HISS+SOC gives PtNiCuAl2 (Cm) a density of states within about 0.4 eV of the Fermi level of 0.325 states/eV per atom.
DFT-PBEsol predicts that Mg2CoO3 (P-3m1) has a density of states within about 0.4 eV of the Fermi level of 0.381 states/eV per atom, a spin polarisation near the Fermi level of -99.66 %, a highest zone-centre vibration of the computed cell of 620.7 cm⁻¹ and a largest spin moment on one atom of 2.557 μB.
DFT-PBEsol gives Pd3AgAu2O6 (P2/m) a density of states within about 0.4 eV of the Fermi level of 0.310 states/eV per atom, a shear modulus (Hill average) of 25.29 GPa, a Young's modulus (Hill average) of 71.90 GPa, a highest zone-centre vibration of the computed cell of 594.2 cm⁻¹, an energy of mixing from PdAgO2 and PdAuO2 in the Pmmm structure of -17.08 meV/atom and a Poisson's ratio (Hill average) of 0.421.
r2SCAN+SOC predicts that Zr3Sc3Ru2Pd4 (I4/mmm) (+0.8% biaxial strain parallel to (110)) has a density of states within about 0.4 eV of the Fermi level of 0.637 states/eV per atom, an energy relative to the unstrained cell of 1.883 meV/atom and a mean in-plane stress, positive in tension of 1.890 GPa.
optB86b-vdW predicts that Mg2RhAl3 (P63/mmc) has a density of states within about 0.4 eV of the Fermi level of 0.386 states/eV per atom.
DFT-PBEsol predicts that Rh4NiPtAl6 (I4/mmm) has a density of states within about 0.4 eV of the Fermi level of 0.415 states/eV per atom, a shear modulus (Hill average) of 55.25 GPa, a Young's modulus (Hill average) of 151.8 GPa, a highest zone-centre vibration of the computed cell of 376.1 cm⁻¹, an energy of mixing from Rh2NiAl3 and Rh2PtAl3 in the P4/mmm structure of -1.994 meV/atom and a Poisson's ratio (Hill average) of 0.374.
DFT-PBEsol gives Pd6In3Hf2Ga (Cmmm) a density of states within about 0.4 eV of the Fermi level of 0.374 states/eV per atom, a shear modulus (Hill average) of 39.17 GPa, a Young's modulus (Hill average) of 107.8 GPa, a highest zone-centre vibration of the computed cell of 178.2 cm⁻¹, an energy of mixing from Pd2InHf and Pd2InGa in the P4/mmm structure of -14.92 meV/atom and a Poisson's ratio (Hill average) of 0.376.
MS-B86bl gives VMnSe2 (P-4m2) a density of states within about 0.4 eV of the Fermi level of 0.413 states/eV per atom and a largest spin moment on one atom of 3.134 μB.
DFT (LDA) predicts that SnIn4Te7 (P-3m1) has a density of states within about 0.4 eV of the Fermi level of 0.390 states/eV per atom.
TM gives Co3PtAl4 (R3) a density of states within about 0.4 eV of the Fermi level of 0.612 states/eV per atom, a spin polarisation near the Fermi level of -13.09 % and a largest spin moment on one atom of 0.696 μB.
OFR2 predicts that IrCuAl4 (P4/mcc) has a density of states within about 0.4 eV of the Fermi level of 0.382 states/eV per atom.
DFT-HSE06 gives BaSrRu4Ge2AsP (Amm2) a density of states within about 0.4 eV of the Fermi level of 0.321 states/eV per atom, a shear modulus (Hill average) of 61.55 GPa, a Young's modulus (Hill average) of 145.5 GPa, a highest zone-centre vibration of the computed cell of 399.8 cm⁻¹, an energy of mixing from Sr2Ru4Ge2AsP and Ba2Ru4Ge2AsP in the Amm2 structure of 12.50 meV/atom and a Poisson's ratio (Hill average) of 0.182.
r2SCAN+rVV10+SOC gives Ti6HfNb2In3 (Cmmm) (-2.4% biaxial strain parallel to (001)) a density of states within about 0.4 eV of the Fermi level of 1.029 states/eV per atom, an energy relative to the unstrained cell of 9.886 meV/atom and a mean in-plane stress, positive in tension of -3.611 GPa.
HISS predicts that In5GaS8 (I-4) (at a pressure of 6 GPa) has a density of states within about 0.4 eV of the Fermi level of 0.087 states/eV per atom.
DFT-PBEsol gives IrSn (Cmcm) a density of states within about 0.4 eV of the Fermi level of 0.440 states/eV per atom and a highest zone-centre vibration of the computed cell of 206.3 cm⁻¹.
TASK gives HfSi2GeS8 (Cmm2) a density of states within about 0.4 eV of the Fermi level of 0.080 states/eV per atom.